According to DFT (r2SCAN), LaNb4S8 (0001) in P63/mmc, No. 194 has a vacuum work function of 2.38 eV.